Simulation summary

| compound | symmetry | system | theory | net spin on all the O atoms [electrons] | net spin on all the Si atoms [electrons] | net spin on all the Sn atoms [electrons] |
|---|---|---|---|---|---|---|
| alpha-quartz silicon dioxide | #154 | Sn_Si-O_i pair, spin-1 center in the +2 charge state, symmetry close to C1 | HSE06 hybrid DFT | 1.98 | 0.02 | 0.00 |